| compound | symmetry | system | method | ionization potential (IP) [eV] |
|---|---|---|---|---|
| tetragonal GaAl<sub>4</sub>P<sub>5</sub>(100) slab | I-4, #82 | 8.7 Å slab | r²SCAN | 5.79 |
| In3GaP4 | Cm | (010) surface, 4.1 Å film | r²SCAN | 5.83 |
| AlCl3 (aluminium trichloride) | C2/m, #12 | isolated sheet, thickness of 5 layers | PBE0@PBE | 9.15 |
| orthorhombic Sc<sub>2</sub>AlN<sub>3</sub>(100) slab | Cmc2<sub>1</sub>, #36 | 16.0 Å slab | GGA-PBEsol | 2.73 |